Calculated properties

formula  symmetry  theory  heat of formation [eV per atom]
Cs₂U₃S₈  C2/m  r²SCAN+rVV10  -1.6
C₁₂H₁₄I₂N₂O₈  P1̄  r²SCAN+rVV10  -0.1
Sr₂Mg₃In₄  Cmce  r2SCAN  -0.4
Ba₈As₅Te  I4̄  r²SCAN+rVV10  -1.5
CaPd₃Sn₂  C2/m  r2SCAN  -0.7
LiGdPt₄  F4̄3m  r2SCAN  -0.9
Yb2GaPO6  I4/m  r2SCAN  -2.5
RbC₂N₂I₃  Pmmn  r²SCAN+rVV10  0.0
Nd3Pt2  R-3  r2SCAN  -1.0
LaYMg₂Ni₈  R3m  r2SCAN  -0.3
SrZnP₁₄  Pnma  r2SCAN  -0.3
CoRh₂Ir  I4̄m2  r2SCAN  0.0